{"formula": "gas-phase dissociative electron attachment e⁻ + LaMeCl2 → LaCl2⁻ + CH3", "xc": "ωB97M-V//ωB97X-D3(BJ)", "remark": "not checked against measurements", "thermochemical threshold energy at 0 K [eV]": 1.59}